Relaxed structures from a DFT study of SiH(NMe2)3 adsorbed on hydroxylated rutile SnO2(110), with 4.7 terminal OH and 4.7 bridging OH per nm²

They can include metastable forms and reference structures, such as a clean host or a free molecule. Learned potentials proposed many of the starting structures, and made any amorphous part.

A slab (C6H43N3O108SiSn48), relaxed in r2SCAN+rVV10 with the first 90 atoms held:
209
Lattice="11.7086 0 0 4.0184 10.9974 0 0 0 36" pbc="T T F"
H 0.828 0.143 5.003
H 3.453 1.976 5.006
H 6.062 3.806 5
H 8.692 5.643 5.003
H 11.317 7.475 5.007
H 13.927 9.304 5.001
O 2.922 1.295 5.444
O 5.537 3.125 5.444
O 8.164 4.962 5.444
O 10.786 6.794 5.445
O 13.402 8.622 5.445
O 4.319 10.459 5.444
H 6.565 1.755 5.693
H 9.187 3.588 5.692
H 11.807 5.422 5.694
H 2.718 7.256 5.695
H 5.341 9.089 5.694
H 7.963 10.921 5.693
O 7.095 1.01 6.107
O 9.716 2.843 6.107
O 12.337 4.676 6.109
O 3.249 6.51 6.108
O 5.871 8.343 6.108
O 8.492 10.176 6.108
O 9.669 0.12 7.24
O 12.29 1.953 7.241
O 3.202 3.786 7.242
O 5.824 5.619 7.24
O 8.445 7.452 7.241
O 11.066 9.284 7.242
Sn 2.659 1.777 7.392
Sn 5.279 3.61 7.392
Sn 7.901 5.443 7.391
Sn 10.522 7.275 7.392
Sn 13.143 9.109 7.392
Sn 4.056 10.942 7.392
Sn 8.5 1.793 7.465
Sn 11.122 3.626 7.466
Sn 2.034 5.459 7.466
Sn 4.655 7.292 7.465
Sn 7.277 9.125 7.465
Sn 9.898 10.958 7.466
O 4.719 1.633 7.638
O 7.339 3.466 7.635
O 9.961 5.299 7.638
O 12.582 7.132 7.638
O 3.494 8.965 7.635
O 6.116 10.798 7.637
O 7.262 0.776 8.745
O 9.883 2.609 8.745
O 12.504 4.442 8.746
O 3.417 6.274 8.745
O 6.038 8.107 8.745
O 8.659 9.94 8.746
O 11.658 0.071 9.449
O 2.571 1.904 9.449
O 5.192 3.738 9.449
O 7.813 5.571 9.449
O 10.434 7.403 9.45
O 13.056 9.236 9.45
Sn 1.314 0.911 10.747
O 5.114 1.058 10.712
Sn 3.936 2.744 10.747
O 7.735 2.891 10.712
Sn 6.556 4.577 10.747
O 10.356 4.724 10.713
Sn 9.178 6.41 10.747
O 12.977 6.557 10.713
Sn 11.799 8.243 10.747
O 3.89 8.39 10.713
Sn 14.42 10.076 10.748
O 6.511 10.223 10.714
Sn 7.173 0.904 10.802
Sn 9.794 2.737 10.802
Sn 12.415 4.57 10.802
Sn 3.328 6.403 10.802
Sn 5.949 8.236 10.802
Sn 8.57 10.069 10.803
O 9.226 0.759 10.857
O 11.847 2.592 10.857
O 2.76 4.425 10.857
O 5.381 6.258 10.858
O 8.002 8.091 10.858
O 10.623 9.924 10.857
O 2.657 1.782 12.054
O 5.278 3.615 12.054
O 7.899 5.448 12.054
O 10.52 7.28 12.055
O 13.141 9.114 12.055
O 4.054 10.947 12.054
O 7.119 0.978 12.846
O 9.743 2.812 12.846
O 12.367 4.644 12.849
O 5.897 8.306 12.85
O 8.518 10.142 12.848
O 3.279 6.476 12.851
O 9.639 0.165 14.04
O 12.263 1.999 14.043
O 3.176 3.83 14.043
O 5.795 5.663 14.043
O 8.42 7.498 14.044
O 11.039 9.331 14.039
Sn 11.693 0.021 14.1
Sn 8.464 1.845 14.148
Sn 2.607 1.853 14.099
Sn 5.227 3.686 14.099
Sn 7.848 5.52 14.096
Sn 10.473 7.353 14.1
Sn 13.092 9.184 14.102
Sn 5.844 0.012 14.153
O 4.666 1.699 14.193
O 7.286 3.532 14.192
Sn 11.088 3.682 14.153
O 9.909 5.366 14.19
Sn 13.711 5.513 14.159
O 12.531 7.198 14.192
Sn 4.619 7.345 14.165
O 3.442 9.031 14.189
Sn 7.24 9.177 14.156
O 6.062 10.864 14.192
O 9.83 2.679 15.443
O 7.21 0.852 15.452
O 12.457 4.516 15.454
O 3.366 6.344 15.466
O 5.993 8.175 15.455
O 8.61 10.015 15.452
O 7.756 5.649 16.149
O 11.597 0.154 16.153
O 2.518 1.987 16.156
O 5.135 3.816 16.158
O 10.39 7.488 16.156
O 12.998 9.313 16.158
O 10.296 4.784 17.233
O 3.847 8.459 17.227
O 6.458 10.289 17.245
O 5.062 1.123 17.272
O 7.683 2.954 17.27
O 12.925 6.617 17.282
Sn 1.278 0.962 17.428
Sn 3.897 2.797 17.438
Sn 6.524 4.629 17.427
Sn 9.146 6.465 17.419
Sn 11.769 8.295 17.45
Sn 14.388 10.122 17.438
Sn 7.123 0.975 17.507
Sn 9.744 2.809 17.494
Sn 12.359 4.645 17.51
Sn 3.276 6.481 17.534
Sn 5.892 8.312 17.517
Sn 8.515 10.142 17.507
O 9.199 0.804 17.667
O 11.817 2.633 17.652
O 2.73 4.47 17.693
O 5.36 6.3 17.685
O 7.972 8.133 17.659
O 10.593 9.968 17.674
O 2.684 1.742 18.796
O 5.316 3.568 18.793
O 7.943 5.408 18.777
O 10.545 7.236 18.794
O 13.179 9.074 18.796
O 4.091 10.907 18.791
H 3.216 0.989 19.198
H 5.85 2.812 19.189
H 8.475 4.66 19.186
H 11.066 6.473 19.195
H 13.734 8.313 19.193
H 4.643 10.158 19.184
O 3.047 7.104 19.42
O 6.857 1.463 19.461
O 9.497 3.303 19.451
O 11.984 5.057 19.454
O 5.684 8.865 19.455
O 8.23 10.611 19.459
H 11.354 4.394 19.782
H 7.646 9.943 19.849
H 6.326 0.78 19.896
H 8.979 2.619 19.899
H 5.192 8.239 20.019
H 2.964 6.509 20.212
H 2.274 4.12 20.703
H 6.263 6.352 20.755
H 6.497 4.605 20.893
H 4.022 4.184 20.961
H 3.756 9.784 21.322
C 3.054 4.351 21.433
C 6.557 5.556 21.439
H 14.329 8.446 21.471
H 12.548 5.895 21.626
H 7.609 5.716 21.709
N 2.926 5.754 21.85
C 3.451 8.949 21.961
H 6.027 9.539 22.05
N 4.571 8.033 22.153
H 2.948 3.656 22.278
C 13.303 6.009 22.407
N 5.713 5.541 22.614
Si 4.271 6.433 22.744
C 5.718 8.734 22.725
H 13.237 7.022 22.807
H 6.557 8.049 22.848
H 14.805 9.377 22.911
H 5.874 3.469 23.024
H 13.068 5.313 23.224
C 6.015 4.445 23.512
H 5.489 9.183 23.702
H 7.057 4.498 23.849
H 3.898 6.416 24.192
H 5.372 4.481 24.392

A slab (C6H43N3O108SiSn48), relaxed in r2SCAN+rVV10 with the first 90 atoms held:
209
Lattice="11.7086 0 0 4.0184 10.9974 0 0 0 36" pbc="T T F"
H 0.828 0.143 5.003
H 3.453 1.976 5.006
H 6.062 3.806 5
H 8.692 5.643 5.003
H 11.317 7.475 5.007
H 13.927 9.304 5.001
O 2.922 1.295 5.444
O 5.537 3.125 5.444
O 8.164 4.962 5.444
O 10.786 6.794 5.445
O 13.402 8.622 5.445
O 4.319 10.459 5.444
H 6.565 1.755 5.693
H 9.187 3.588 5.692
H 11.807 5.422 5.694
H 2.718 7.256 5.695
H 5.341 9.089 5.694
H 7.963 10.921 5.693
O 7.095 1.01 6.107
O 9.716 2.843 6.107
O 12.337 4.676 6.109
O 3.249 6.51 6.108
O 5.871 8.343 6.108
O 8.492 10.176 6.108
O 9.669 0.12 7.24
O 12.29 1.953 7.241
O 3.202 3.786 7.242
O 5.824 5.619 7.24
O 8.445 7.452 7.241
O 11.066 9.284 7.242
Sn 2.659 1.777 7.392
Sn 5.279 3.61 7.392
Sn 7.901 5.443 7.391
Sn 10.522 7.275 7.392
Sn 13.143 9.109 7.392
Sn 4.056 10.942 7.392
Sn 8.5 1.793 7.465
Sn 11.122 3.626 7.466
Sn 2.034 5.459 7.466
Sn 4.655 7.292 7.465
Sn 7.277 9.125 7.465
Sn 9.898 10.958 7.466
O 4.719 1.633 7.638
O 7.339 3.466 7.635
O 9.961 5.299 7.638
O 12.582 7.132 7.638
O 3.494 8.965 7.635
O 6.116 10.798 7.637
O 7.262 0.776 8.745
O 9.883 2.609 8.745
O 12.504 4.442 8.746
O 3.417 6.274 8.745
O 6.038 8.107 8.745
O 8.659 9.94 8.746
O 11.658 0.071 9.449
O 2.571 1.904 9.449
O 5.192 3.738 9.449
O 7.813 5.571 9.449
O 10.434 7.403 9.45
O 13.056 9.236 9.45
Sn 1.314 0.911 10.747
O 5.114 1.058 10.712
Sn 3.936 2.744 10.747
O 7.735 2.891 10.712
Sn 6.556 4.577 10.747
O 10.356 4.724 10.713
Sn 9.178 6.41 10.747
O 12.977 6.557 10.713
Sn 11.799 8.243 10.747
O 3.89 8.39 10.713
Sn 14.42 10.076 10.748
O 6.511 10.223 10.714
Sn 7.173 0.904 10.802
Sn 9.794 2.737 10.802
Sn 12.415 4.57 10.802
Sn 3.328 6.403 10.802
Sn 5.949 8.236 10.802
Sn 8.57 10.069 10.803
O 9.226 0.759 10.857
O 11.847 2.592 10.857
O 2.76 4.425 10.857
O 5.381 6.258 10.858
O 8.002 8.091 10.858
O 10.623 9.924 10.857
O 2.657 1.782 12.054
O 5.278 3.615 12.054
O 7.899 5.448 12.054
O 10.52 7.28 12.055
O 13.141 9.114 12.055
O 4.054 10.947 12.054
O 7.12 0.976 12.848
O 9.741 2.81 12.846
O 12.365 4.644 12.846
O 3.28 6.476 12.849
O 5.901 8.308 12.852
O 8.519 10.139 12.85
O 9.643 0.166 14.039
O 12.261 1.996 14.04
O 3.176 3.831 14.043
O 5.797 5.662 14.043
O 8.416 7.495 14.044
O 11.042 9.329 14.045
Sn 11.695 0.019 14.102
Sn 2.606 1.852 14.1
Sn 5.228 3.685 14.099
Sn 11.086 3.677 14.148
Sn 7.849 5.518 14.099
Sn 10.47 7.352 14.096
Sn 13.094 9.185 14.1
Sn 5.843 0.011 14.156
O 4.666 1.699 14.192
Sn 8.465 1.844 14.153
O 7.287 3.531 14.192
O 9.908 5.363 14.192
Sn 13.71 5.513 14.153
O 12.53 7.198 14.19
Sn 4.625 7.345 14.159
O 3.444 9.03 14.191
Sn 7.241 9.176 14.165
O 6.063 10.863 14.19
O 12.452 4.51 15.443
O 7.214 0.85 15.451
O 9.832 2.683 15.451
O 3.37 6.347 15.454
O 5.987 8.176 15.467
O 8.615 10.006 15.455
O 10.378 7.48 16.149
O 11.603 0.146 16.159
O 2.51 1.985 16.155
O 5.139 3.818 16.156
O 7.757 5.647 16.158
O 13.013 9.318 16.155
O 5.062 1.122 17.244
O 12.917 6.615 17.231
O 6.471 10.291 17.23
O 7.684 2.954 17.271
O 10.305 4.784 17.27
O 3.838 8.448 17.282
Sn 1.283 0.955 17.439
Sn 3.9 2.792 17.429
Sn 6.519 4.628 17.437
Sn 9.146 6.46 17.427
Sn 11.769 8.295 17.418
Sn 7.119 0.976 17.506
Sn 9.745 2.805 17.507
Sn 12.367 4.639 17.493
Sn 3.273 6.476 17.51
Sn 5.898 8.312 17.536
Sn 8.517 10.142 17.517
Sn 14.391 10.126 17.45
O 9.197 0.802 17.674
O 11.821 2.635 17.668
O 2.731 4.463 17.653
O 5.351 6.301 17.694
O 7.982 8.13 17.686
O 10.597 9.964 17.654
O 2.695 1.738 18.794
O 5.307 3.572 18.796
O 7.936 5.398 18.792
O 10.565 7.239 18.777
O 13.166 9.067 18.793
O 4.092 10.904 18.797
H 3.244 0.99 19.19
H 5.839 2.818 19.197
H 8.47 4.641 19.187
H 11.097 6.492 19.185
H 13.687 8.303 19.194
H 4.645 10.143 19.197
O 5.665 8.933 19.422
O 6.832 1.442 19.458
O 9.478 3.294 19.461
O 12.119 5.134 19.451
O 2.891 6.888 19.453
O 8.322 10.691 19.456
H 6.241 0.775 19.841
H 13.969 6.226 19.78
H 8.949 2.61 19.896
H 11.602 4.451 19.9
H 7.866 10.048 20.03
H 5.605 8.333 20.213
H 4.846 5.965 20.679
H 8.976 8.064 20.799
H 6.594 5.95 20.948
H 9.134 6.305 20.883
H 2.572 0.593 21.415
C 5.631 6.159 21.413
C 9.215 7.233 21.463
H 5.396 10.297 21.478
H 3.487 7.798 21.596
H 10.263 7.339 21.773
N 5.564 7.566 21.833
C 6.239 10.739 22.006
H 4.825 0.206 22.09
N 7.317 9.766 22.161
H 5.489 5.468 22.257
C 4.242 7.882 22.382
N 8.33 7.214 22.608
Si 6.934 8.177 22.737
C 8.499 10.398 22.747
H 4.219 8.898 22.778
H 8.363 5.121 22.932
H 9.304 9.672 22.852
H 1.871 0.136 22.972
H 3.971 7.199 23.199
C 8.54 6.066 23.466
H 8.293 10.833 23.735
H 9.571 6.046 23.841
H 6.549 8.173 24.182
H 7.869 6.102 24.326

A slab (C6H43N3O108SiSn48), relaxed in r2SCAN+rVV10 with the first 90 atoms held:
209
Lattice="11.7086 0 0 4.0184 10.9974 0 0 0 36" pbc="T T F"
H 0.828 0.143 5.003
H 3.453 1.976 5.006
H 6.062 3.806 5
H 8.692 5.643 5.003
H 11.317 7.475 5.007
H 13.927 9.304 5.001
O 2.922 1.295 5.444
O 5.537 3.125 5.444
O 8.164 4.962 5.444
O 10.786 6.794 5.445
O 13.402 8.622 5.445
O 4.319 10.459 5.444
H 6.565 1.755 5.693
H 9.187 3.588 5.692
H 11.807 5.422 5.694
H 2.718 7.256 5.695
H 5.341 9.089 5.694
H 7.963 10.921 5.693
O 7.095 1.01 6.107
O 9.716 2.843 6.107
O 12.337 4.676 6.109
O 3.249 6.51 6.108
O 5.871 8.343 6.108
O 8.492 10.176 6.108
O 9.669 0.12 7.24
O 12.29 1.953 7.241
O 3.202 3.786 7.242
O 5.824 5.619 7.24
O 8.445 7.452 7.241
O 11.066 9.284 7.242
Sn 2.659 1.777 7.392
Sn 5.279 3.61 7.392
Sn 7.901 5.443 7.391
Sn 10.522 7.275 7.392
Sn 13.143 9.109 7.392
Sn 4.056 10.942 7.392
Sn 8.5 1.793 7.465
Sn 11.122 3.626 7.466
Sn 2.034 5.459 7.466
Sn 4.655 7.292 7.465
Sn 7.277 9.125 7.465
Sn 9.898 10.958 7.466
O 4.719 1.633 7.638
O 7.339 3.466 7.635
O 9.961 5.299 7.638
O 12.582 7.132 7.638
O 3.494 8.965 7.635
O 6.116 10.798 7.637
O 7.262 0.776 8.745
O 9.883 2.609 8.745
O 12.504 4.442 8.746
O 3.417 6.274 8.745
O 6.038 8.107 8.745
O 8.659 9.94 8.746
O 11.658 0.071 9.449
O 2.571 1.904 9.449
O 5.192 3.738 9.449
O 7.813 5.571 9.449
O 10.434 7.403 9.45
O 13.056 9.236 9.45
Sn 1.314 0.911 10.747
O 5.114 1.058 10.712
Sn 3.936 2.744 10.747
O 7.735 2.891 10.712
Sn 6.556 4.577 10.747
O 10.356 4.724 10.713
Sn 9.178 6.41 10.747
O 12.977 6.557 10.713
Sn 11.799 8.243 10.747
O 3.89 8.39 10.713
Sn 14.42 10.076 10.748
O 6.511 10.223 10.714
Sn 7.173 0.904 10.802
Sn 9.794 2.737 10.802
Sn 12.415 4.57 10.802
Sn 3.328 6.403 10.802
Sn 5.949 8.236 10.802
Sn 8.57 10.069 10.803
O 9.226 0.759 10.857
O 11.847 2.592 10.857
O 2.76 4.425 10.857
O 5.381 6.258 10.858
O 8.002 8.091 10.858
O 10.623 9.924 10.857
O 2.657 1.782 12.054
O 5.278 3.615 12.054
O 7.899 5.448 12.054
O 10.52 7.28 12.055
O 13.141 9.114 12.055
O 4.054 10.947 12.054
O 7.123 0.976 12.849
O 9.744 2.809 12.849
O 12.365 4.641 12.849
O 3.277 6.475 12.848
O 5.897 8.308 12.848
O 8.521 10.141 12.848
O 9.642 0.165 14.045
O 12.262 1.998 14.046
O 3.177 3.831 14.047
O 5.797 5.664 14.046
O 8.416 7.495 14.047
O 11.039 9.33 14.047
Sn 11.694 0.019 14.099
Sn 2.607 1.853 14.098
Sn 5.229 3.686 14.1
Sn 7.849 5.518 14.101
Sn 10.47 7.351 14.099
Sn 13.092 9.184 14.1
Sn 5.845 0.014 14.156
O 4.666 1.699 14.191
Sn 8.467 1.846 14.155
O 7.288 3.531 14.195
Sn 11.086 3.679 14.157
O 9.908 5.364 14.191
Sn 13.708 5.512 14.154
O 12.53 7.198 14.193
Sn 4.62 7.344 14.155
O 3.442 9.03 14.192
Sn 7.241 9.177 14.152
O 6.063 10.863 14.193
O 8.606 10.012 15.45
O 7.21 0.856 15.457
O 9.829 2.683 15.457
O 12.455 4.516 15.452
O 3.366 6.349 15.454
O 5.986 8.183 15.454
O 11.604 0.145 16.157
O 2.518 1.979 16.155
O 5.147 3.811 16.158
O 7.76 5.642 16.161
O 10.381 7.478 16.155
O 13.004 9.314 16.157
O 5.056 1.118 17.252
O 7.689 2.953 17.302
O 10.305 4.788 17.252
O 12.928 6.62 17.266
O 3.837 8.453 17.272
O 6.461 10.284 17.275
Sn 1.282 0.959 17.431
Sn 3.903 2.795 17.431
Sn 6.524 4.626 17.445
Sn 9.145 6.458 17.436
Sn 11.764 8.291 17.431
Sn 14.384 10.127 17.439
Sn 7.12 0.975 17.514
Sn 9.749 2.81 17.515
Sn 12.365 4.644 17.507
Sn 3.277 6.476 17.511
Sn 5.899 8.305 17.509
Sn 8.521 10.139 17.503
O 9.198 0.805 17.675
O 11.828 2.632 17.66
O 2.733 4.468 17.667
O 5.353 6.298 17.667
O 7.976 8.133 17.665
O 10.596 9.962 17.657
O 2.69 1.743 18.794
O 5.304 3.572 18.798
O 7.929 5.414 18.802
O 10.553 7.24 18.795
O 13.169 9.074 18.793
O 4.087 10.905 18.793
H 3.224 0.997 19.201
H 5.827 2.815 19.204
H 8.46 4.675 19.223
H 11.087 6.489 19.199
H 13.698 8.33 19.209
H 4.615 10.157 19.205
O 6.781 1.407 19.46
O 9.563 3.352 19.459
O 12.086 5.121 19.456
O 3.014 6.955 19.465
O 5.635 8.774 19.462
O 8.273 10.625 19.459
H 6.181 0.737 19.824
H 11.502 4.455 19.852
H 2.482 6.274 19.898
H 5.086 8.097 19.884
H 7.753 9.941 19.904
H 9.225 2.631 20.009
H 9.451 0.731 20.656
H 1.079 2.609 20.788
H 1.698 0.281 20.919
H 12.508 9.685 21.224
H 7.667 2.029 21.555
C 12.329 2.51 21.782
C 1.154 0.169 21.867
H 11.522 3.237 21.868
H 13.383 8.316 21.923
H 4.753 10.162 21.898
Si 10.148 0.802 21.971
N 11.824 1.167 21.995
C 12.961 9.307 22.141
H 7.883 3.566 22.409
C 8.006 2.478 22.49
H 1.392 2.761 22.523
N 13.987 10.216 22.607
H 1.894 0.262 22.674
N 9.389 2.137 22.753
H 12.168 9.17 22.889
H 7.338 2.133 23.294
H 3.39 8.834 23.749
C 14.593 9.804 23.855
C 9.87 2.685 24.005
H 9.82 3.782 23.994
H 10.908 2.394 24.175
H 15.335 10.535 24.179
H 13.845 9.698 24.654
H 9.271 2.338 24.859

A slab (C6H43N3O108SiSn48), relaxed in r2SCAN+rVV10 with the first 90 atoms held:
209
Lattice="11.7086 0 0 4.0184 10.9974 0 0 0 36" pbc="T T F"
H 0.828 0.143 5.003
H 3.453 1.976 5.006
H 6.062 3.806 5
H 8.692 5.643 5.003
H 11.317 7.475 5.007
H 13.927 9.304 5.001
O 2.922 1.295 5.444
O 5.537 3.125 5.444
O 8.164 4.962 5.444
O 10.786 6.794 5.445
O 13.402 8.622 5.445
O 4.319 10.459 5.444
H 6.565 1.755 5.693
H 9.187 3.588 5.692
H 11.807 5.422 5.694
H 2.718 7.256 5.695
H 5.341 9.089 5.694
H 7.963 10.921 5.693
O 7.095 1.01 6.107
O 9.716 2.843 6.107
O 12.337 4.676 6.109
O 3.249 6.51 6.108
O 5.871 8.343 6.108
O 8.492 10.176 6.108
O 9.669 0.12 7.24
O 12.29 1.953 7.241
O 3.202 3.786 7.242
O 5.824 5.619 7.24
O 8.445 7.452 7.241
O 11.066 9.284 7.242
Sn 2.659 1.777 7.392
Sn 5.279 3.61 7.392
Sn 7.901 5.443 7.391
Sn 10.522 7.275 7.392
Sn 13.143 9.109 7.392
Sn 4.056 10.942 7.392
Sn 8.5 1.793 7.465
Sn 11.122 3.626 7.466
Sn 2.034 5.459 7.466
Sn 4.655 7.292 7.465
Sn 7.277 9.125 7.465
Sn 9.898 10.958 7.466
O 4.719 1.633 7.638
O 7.339 3.466 7.635
O 9.961 5.299 7.638
O 12.582 7.132 7.638
O 3.494 8.965 7.635
O 6.116 10.798 7.637
O 7.262 0.776 8.745
O 9.883 2.609 8.745
O 12.504 4.442 8.746
O 3.417 6.274 8.745
O 6.038 8.107 8.745
O 8.659 9.94 8.746
O 11.658 0.071 9.449
O 2.571 1.904 9.449
O 5.192 3.738 9.449
O 7.813 5.571 9.449
O 10.434 7.403 9.45
O 13.056 9.236 9.45
Sn 1.314 0.911 10.747
O 5.114 1.058 10.712
Sn 3.936 2.744 10.747
O 7.735 2.891 10.712
Sn 6.556 4.577 10.747
O 10.356 4.724 10.713
Sn 9.178 6.41 10.747
O 12.977 6.557 10.713
Sn 11.799 8.243 10.747
O 3.89 8.39 10.713
Sn 14.42 10.076 10.748
O 6.511 10.223 10.714
Sn 7.173 0.904 10.802
Sn 9.794 2.737 10.802
Sn 12.415 4.57 10.802
Sn 3.328 6.403 10.802
Sn 5.949 8.236 10.802
Sn 8.57 10.069 10.803
O 9.226 0.759 10.857
O 11.847 2.592 10.857
O 2.76 4.425 10.857
O 5.381 6.258 10.858
O 8.002 8.091 10.858
O 10.623 9.924 10.857
O 2.657 1.782 12.054
O 5.278 3.615 12.054
O 7.899 5.448 12.054
O 10.52 7.28 12.055
O 13.141 9.114 12.055
O 4.054 10.947 12.054
O 7.121 0.975 12.848
O 9.743 2.81 12.847
O 12.363 4.644 12.847
O 3.279 6.478 12.847
O 5.9 8.309 12.85
O 8.52 10.14 12.851
O 9.643 0.166 14.044
O 12.263 1.999 14.041
O 3.174 3.831 14.042
O 5.796 5.665 14.044
O 8.418 7.497 14.045
O 11.038 9.329 14.044
Sn 11.696 0.021 14.1
Sn 2.607 1.853 14.101
Sn 5.227 3.686 14.1
Sn 7.849 5.519 14.098
Sn 10.47 7.352 14.099
Sn 13.092 9.186 14.099
Sn 5.843 0.013 14.159
O 4.666 1.7 14.19
Sn 8.465 1.846 14.153
O 7.287 3.533 14.19
Sn 11.087 3.679 14.153
O 9.908 5.365 14.193
Sn 13.708 5.513 14.15
O 12.53 7.198 14.192
Sn 4.622 7.347 14.157
O 3.443 9.032 14.191
Sn 7.242 9.178 14.16
O 6.064 10.864 14.192
O 7.214 0.847 15.45
O 9.834 2.683 15.449
O 3.365 6.347 15.448
O 12.453 4.518 15.451
O 5.989 8.182 15.459
O 8.606 10.014 15.461
O 11.611 0.151 16.157
O 2.517 1.98 16.158
O 5.133 3.818 16.156
O 7.758 5.652 16.154
O 10.38 7.483 16.156
O 13.002 9.312 16.155
O 5.07 1.128 17.247
O 7.683 2.959 17.242
O 3.831 8.451 17.248
O 10.306 4.787 17.266
O 12.927 6.62 17.271
O 6.458 10.283 17.277
Sn 1.282 0.963 17.446
Sn 3.902 2.792 17.44
Sn 6.521 4.628 17.431
Sn 9.142 6.46 17.429
Sn 11.766 8.296 17.433
Sn 14.388 10.129 17.43
Sn 7.122 0.98 17.506
Sn 9.741 2.81 17.504
Sn 12.366 4.641 17.506
Sn 3.278 6.476 17.501
Sn 5.895 8.312 17.52
Sn 8.518 10.148 17.524
O 9.2 0.802 17.652
O 11.818 2.637 17.669
O 2.733 4.47 17.668
O 5.353 6.3 17.66
O 7.976 8.136 17.692
O 10.598 9.968 17.663
O 2.686 1.749 18.797
O 5.312 3.577 18.796
O 7.932 5.406 18.793
O 10.565 7.221 18.785
O 13.172 9.078 18.795
O 4.081 10.904 18.796
H 3.227 0.992 19.204
H 5.857 2.83 19.195
H 8.464 4.653 19.195
H 11.099 6.466 19.186
H 13.706 8.332 19.201
H 4.607 10.146 19.202
O 6.924 1.527 19.445
O 8.267 10.739 19.429
O 9.458 3.279 19.456
O 12.099 5.125 19.461
O 3.027 6.964 19.458
O 5.541 8.748 19.464
H 8.875 2.61 19.847
H 4.922 8.088 19.812
H 11.567 4.442 19.894
H 2.509 6.278 19.902
H 6.486 0.853 19.989
H 8.075 10.075 20.125
H 8.995 7.653 20.466
H 10.618 9.455 20.473
H 7.304 7.646 20.974
C 8.331 7.799 21.317
H 12.188 7.981 21.297
H 5.039 2.141 21.435
H 3.986 0.756 21.731
N 8.488 9.154 21.849
Si 10.117 9.772 21.831
H 7.391 2.018 22.039
C 4.842 1.303 22.118
H 8.565 7.034 22.073
N 6.004 0.443 22.235
C 12.25 8.076 22.382
H 13.273 8.387 22.636
H 8.046 0.519 22.722
C 7.173 1.171 22.701
H 6.582 9.292 22.724
H 12.086 7.082 22.819
N 11.277 9.038 22.855
C 7.636 9.35 23.015
H 4.572 1.734 23.092
H 7.813 10.323 23.47
H 7.014 1.57 23.712
H 7.813 8.579 23.779
C 11.295 9.227 24.289
H 12.274 9.591 24.632
H 10.544 9.963 24.583
H 11.085 8.292 24.825
